Calculated properties

A Ga atom (neighbours O at 1.81, 1.89, 2.01 and 2.15 Å; H at 1.67 Å; nearest metal Zn at 3.11 Å; 1.67 Å from the defect) at an O vacancy holding one H (charge -1; as H on metal; the missing O was bonded to 1 In and 2 Ga; nearest metals Ga at 1.7 Å, Ga at 1.8 Å, In at 2.5 Å, Ga at 3.4 Å and Zn at 3.4 Å) in a-InGaZnO4 (cooling rate 270 K/ps) was studied in r²SCAN (remark: not checked against measurements; a learned potential made the glass; metals trap two of the electrons, and in HSE06 such forms are almost never as stable as charge +1; includes a lasting rearrangement of the glass; without the cell's charged background, about 0.2 eV higher per unit of positive charge; with the core hole its sign may differ), where its ΔEB(Ga 1s, initial state) with respect to the pristine-film Ga average equals 0.31 eV and its initial-state Ga 1s core-level binding energy shift relative to the same atom in the defect-free structure equals 0.59 eV. A Ga atom (bonded to 4 O; 2.85 Å from the defect) at an O vacancy holding two H (charge +2; as one H on metal and a hydroxyl; the missing O was bonded to 1 In, 2 Ga and 1 Zn; nearest metals Zn at 1.8 Å, In at 2.0 Å, Ga at 2.4 Å, Ga at 2.8 Å and Ga at 3.2 Å) in non-crystalline In–Ga–Zn oxide with [In]:[Ga]:[Zn] = 1:2:1 was studied in r²SCAN (remark: not checked against measurements; a learned potential made the glass; includes a lasting rearrangement of the glass; without the cell's charged background, about 0.2 eV higher per unit of positive charge; with the core hole its sign may differ), where its ΔEB(Ga 1s, initial state) with respect to the pristine-film Ga average equals -0.05 eV and its initial-state Ga 1s core-level binding energy shift relative to the same atom in the defect-free structure equals 0.15 eV. A Ga atom (bonded to 4 O; 2.97 Å from the defect) at interstitial H (charge -1; as H on metal; nearest metals Ga at 1.5 Å, Zn at 2.5 Å, In at 2.5 Å, Ga at 3.0 Å and Zn at 3.4 Å) in non-crystalline In–Ga–Zn oxide with [In]:[Ga]:[Zn] = 1:3:2 was studied in r²SCAN (remark: not checked against measurements; a learned potential made the glass; usually not the lowest form at this charge; without the cell's charged background, about 0.2 eV higher per unit of positive charge; with the core hole its sign may differ), where its ΔEB(Ga 1s, initial state) with respect to the pristine-film Ga average equals -0.06 eV and its initial-state Ga 1s core-level binding energy shift relative to the same atom in the defect-free structure equals -0.14 eV. A Ga atom (bonded to 4 O; 3.86 Å from the defect) at an O vacancy (charge +2; the missing O was bonded to 4 In; nearest metals In at 2.4 Å, Ga at 2.4 Å, In at 2.6 Å, In at 2.7 Å and In at 2.7 Å) in non-crystalline In–Ga–Zn oxide with [In]:[Ga]:[Zn] = 3:1:1 was studied in r²SCAN (remark: not checked against measurements; a learned potential made the glass; the structure isn't a minimum in HSE06; without the cell's charged background, about 0.2 eV higher per unit of positive charge; with the core hole its sign may differ), where its ΔEB(Ga 1s, initial state) with respect to the pristine-film Ga average equals -0.24 eV and its initial-state Ga 1s core-level binding energy shift relative to the same atom in the defect-free structure equals 0.01 eV. Within r²SCAN, a Ga atom (bonded to 5 O; 3.43 Å from the defect) at an O vacancy (charge 0; the missing O was bonded to 3 Ga; nearest metals Ga at 1.3 Å, Ga at 1.8 Å, Ga at 1.9 Å, Ga at 3.2 Å and Ga at 3.4 Å) in amorphous-phase Ga2O3 (remark: not checked against measurements; a learned potential made the glass; includes a lasting rearrangement of the glass; with the core hole its sign may differ) is found to have a ΔEB(Ga 1s, initial state) with respect to the pristine-film Ga average of -0.14 eV and an initial-state Ga 1s core-level binding energy shift relative to the same atom in the defect-free structure of 0.03 eV. A Ga atom (bonded to 4 O; 3.99 Å from the defect) at interstitial H (charge +1; as a hydroxyl; nearest metals Zn at 2.5 Å, Zn at 2.5 Å, Zn at 2.5 Å, In at 2.6 Å and Zn at 3.1 Å) in non-crystalline In–Ga–Zn oxide with [In]:[Ga]:[Zn] = 1:3:6 was studied in r²SCAN (remark: not checked against measurements; a learned potential made the glass; without the cell's charged background, about 0.2 eV higher per unit of positive charge; with the core hole its sign may differ), where its ΔEB(Ga 1s, initial state) with respect to the pristine-film Ga average equals -0.09 eV and its initial-state Ga 1s core-level binding energy shift relative to the same atom in the defect-free structure equals 0.28 eV. A Ga atom (neighbours O at 1.83, 1.83, 1.85 and 1.91 Å; nearest metal In at 3.00 Å; 2.47 Å from the defect) at interstitial H (charge +1; as a hydroxyl; nearest metals Ga at 2.3 Å, Zn at 2.5 Å, Ga at 2.5 Å, Ga at 2.5 Å and Zn at 2.8 Å) in non-crystalline In–Ga–Zn oxide with [In]:[Ga]:[Zn] = 1:4:1 was studied in r²SCAN (remark: not checked against measurements; a learned potential made the glass; without the cell's charged background, about 0.2 eV higher per unit of positive charge; with the core hole its sign may differ), where its ΔEB(Ga 1s, initial state) with respect to the pristine-film Ga average equals 0.00 eV and its initial-state Ga 1s core-level binding energy shift relative to the same atom in the defect-free structure equals 0.39 eV.